Calculated properties

orthorhombic Mo₃Ti₅ in Pmm2 | EAM (force field) | bulk modulus 156 GPa
tetragonal Al₄Ga₂NiY in P4/mmm | GGA-PBEsol | bulk modulus 100 GPa